First-principles data

[r²SCAN on r²SCAN+rVV10 geometries] amorphous InGaZnO₄ surface at a coverage of 6.9 OH per nm², surface O atom (bonded to Ga and In, and to Zn of the adsorbate; 2.2 Å below the adsorbate-free surface's top heavy atom) beside intact adsorbed ZnCl2, coverage 0.86 × 10¹⁴ cm⁻² (remark: one small patch, and a learned potential made the glass; the surface is metastable, as it has a lower form; a bond of the surface opens): initial-state Bader charge of O (no core hole) = -1.25 e, Bader charge of O with the core hole (hole charge included) = -0.78 e
[HSE06-D3(BJ)//r²SCAN+rVV10] H-terminated Si(001)-(2×1), reaction GeCl2(g) + H* → GeHCl2* (insertion in a surface bond) at a surface Si atom, A_cell = 2.36 nm² (remark: not checked against measurements): energy of adsorption of the unreacted species (exothermic taken as negative) = -0.74 eV, ΔE from reactants at infinite separation to product = -1.17 eV
[r²SCAN+rVV10] clean Mo(110), Ga atom (bonded to 4 Mo of the surface) of reacted GaCl3 (split into Ga (on Mo) and 3 × Cl (on Mo)), coverage 0.89 × 10¹⁴ cm⁻² (remark: other products may be lower): min. Ga-Mo bond length (to surface) = 2.50 Å, largest Ga(adsorbate)–Mo(surface) bond distance = 2.98 Å, height z (z = 0 at the top heavy atom of the adsorbate-free surface) = 2.0 Å
[optB88-vdW//r²SCAN+rVV10] non-crystalline SiO₂ with an areal fluorine density of 4.1 atoms nm⁻², aniline adsorbed, in-plane cell area 1.45 nm² (remark: not checked against measurements; one patch of a glass that a learned potential made; the slab has a lower form): adsorption energy for molecular (undissociated) adsorption, negative if favorable = -0.88 eV
[DFT (PBEsol)] bare monoclinic HfO₂ (1̄11) slab, band of the Mo-O stretch of O bonded to Hf and Mo (the higher in wavenumber of 2 such; one mode per cell) at the reacting site after the step MoO2Cl2 → MoO2Cl* + Cl*, 1.3 nm² per periodic cell (remark: not checked against measurements; the product may have lower forms): IR intensity per cell with the field normal to the surface = 8.4 km/mol
[ωB97M-V/SMD//B3LYP-D4] second transition state in the aqueous oxidation of the Si-H bond of Si(OSiH3)3-H (a cluster model of silicon's native oxide) by H2O2 with F⁻, 3 further explicit waters, etchant at 1 mol/L, its parts already together, multistep oxidation; at this point: H-O forms, Si-H breaks, O-O breaks and 2 H transfers (remark: probably too high, as this functional overestimates saddles with a long O-O bond): Si-H Wiberg bond order (bond to the leaving group) = 0.49, charge of the central Si in Knizia's intrinsic atomic orbital scheme = 1.71 e, intrinsic atomic orbital (IAO) charge of the departing hydrogen = -0.16 e
[PBEsol on r²SCAN geometries] hexagonal ZnO (P6₃mc, #186), I_O at the PSF on the (112̄0) plane, displacement vector 1/2[11̄01], charge state +1 (remark: not checked against measurements): segregation energy at the site closest to the fault plane (negative = bound) = -0.583 eV
[r²SCAN+rVV10] clean Ru(0001), reaction APTES → Si(OEt)2(C3H8N)* + OEt* (APTES = (3-aminopropyl)triethoxysilane), in-plane cell area 1.01 nm² (remark: not checked against measurements): ΔE_rxn (separated reactants → adsorbed products) = -3.08 eV
[r²SCAN+rVV10] a free-standing (101) film of 6 cation layers cut from rutile (P42/mnm) TiO2, 2×1 cell, with 7 H2O taken up on each face per 50 Å² cell (remark: not checked against measurements; some molecules are loosely bound and turn easily; sensitive to the arrangement of H): average bond length of 2-fold cation-coordinated OH at the termination with the higher vacuum level = 2.00 Å, ⟨q_Bader⟩ for OH coordinated by 2 cations on the higher-E_vac surface = -0.61 e, mean Bader charge of H2O bound to no cations (at the face with the higher vacuum level) = 0.01 e, average bond length of 1-fold cation-coordinated H₂O at the termination with the higher vacuum level = 2.15 Å, mean QTAIM charge of H₂O bonded to 1 cation at the surface with the higher vacuum energy level = 0.02 e
[PBE0-D3(BJ)//ωB97X-D3(BJ)] gas-phase ion-pair dissociation e⁻ + MnI₂ → MnI⁺ + I⁻ + e⁻ (remark: not checked against measurements): thermochemical reaction threshold ΔE(0 K) = 7.84 eV
[HSE06 on r²SCAN geometries] non-crystalline In–Ga–Zn oxide with [In]:[Ga]:[Zn] = 2:2:1, nearest metal to an H on metal at interstitial H (charge -1) (remark: such values missed their lab check; a learned potential made the glass; some sites include a lasting rearrangement of the glass; most sites probably have a lower form): mean absolute ⁶⁷Zn NQCC (C_Q) across 7 sites where that atom is Zn = 22.6 MHz, minimum magnitude of the ⁶⁷Zn quadrupolar coupling constant C_Q over 7 sites where that atom is Zn = 11.1 MHz, max abs(C_Q) of ⁶⁷Zn over 7 sites where the atom is Zn = 54.5 MHz, ⁶⁷Zn NQCC (C_Q) magnitude scatter (1σ, N = 7 Zn sites) = 15.2 MHz, site-averaged magnitude of the ⁷¹Ga NMR quadrupolar coupling C_Q (10 such Ga sites) = 18.7 MHz, min abs(C_Q) of ⁷¹Ga for 10 sites with Ga as that atom = 11.3 MHz
[HSE06 hybrid DFT] Cd_Sn defect in a free-standing 1T-SnS₂ monolayer (remark: such values missed their lab check): trap level E_t − E_v (+/0) = 0.81 eV, trap depth E_c − E_t (+/0) = 1.72 eV, (+1/0) charge transition level relative to the vacuum level = -6.64 eV, trap level E_t − E_v (0/2−) = 1.83 eV, trap depth E_c − E_t (0/2−) = 0.70 eV, (0/-2) charge transition level relative to the vacuum level = -5.62 eV